With HSE06, we obtain for TmAuMo2O8 [Pmmn] (remark: 4f levels left out) a calculated min. direct gap of 3.97 eV and a calculated SOC-corrected band gap of 3.79 eV. Calculations on NiSc7Br12 [R-3] with HSE06 yield a calculated min. direct gap of 1.08 eV. Calculations on monoclinic As2Se3 [P21/c] with HSE06 yield a calculated min. direct gap of 2.26 eV. Experimentally, As2Se3 (phase not stated) has a smallest direct gap of 2.2 eV (single crystal, optical absorption and photoconduction). With HSE06+D3, we obtain for HfSnS3 [Pnma] a calculated min. direct gap of 1.42 eV, a calculated SOC-corrected band gap of 1.41 eV, a D_calc of 5.82 g cm⁻³ and a decomposition energy ΔEd (compound minus competing phases) of -6 meV per atom. Experimentally, HfSnS3 (Pnma) has a density of 5.578 g/cm³ (orthorhombic, calculated from X-ray cell). Calculations on InSbO4 [P2/c] with HSE06 yield a calculated min. direct gap of 2.99 eV and a calculated SOC-corrected band gap of 2.92 eV. With HSE06, we obtain for Ni2V4O9 [Cc] a calculated min. direct gap of 1.99 eV, a D_calc of 5.23 g cm⁻³ and a decomposition energy ΔEd (compound minus competing phases) of 26 meV per atom. With r2SCAN, we obtain for SrAlSiN3 [P21] a calculated min. direct gap of 3.98 eV. With HSE06, we obtain for CaHgO2 [R-3m] a calculated min. direct gap of 4.31 eV, a D_calc of 6.48 g cm⁻³ and a decomposition energy ΔEd (compound minus competing phases) of -129 meV per atom. Calculations on LiMgInO3 [Imm2] with HSE06 yield a calculated min. direct gap of 4.61 eV and a calculated SOC-corrected band gap of 4.27 eV. With HSE06, we obtain for Sc2Ti2O7 [Fd-3m] a calculated min. direct gap of 3.99 eV. Calculations on Lu2MgTe4 [P2/m] with HSE06 yield a calculated min. direct gap of 1.25 eV and a calculated SOC-corrected band gap of 0.77 eV. Calculations on K2PbO2 [P-1] with HSE06 yield a calculated min. direct gap of 2.73 eV and a calculated SOC-corrected band gap of 2.72 eV.